Simulation summary

VASP (PBEsol with hybrid band edges) gives 400 °C-annealed GaAs with an AlAs content of 30% and zinc doping of 10^19.65 cm⁻³ (growth conditions: 900 °C, anion share 0.6, 10^−1 bar hydrogen) a log10 of the holes per cm³ of 19.62, a log10 of the compensating charge per cm³ of 18.15, a log10 of the solubility per cm³ of 20.02 and a supersaturation of -0.119 eV.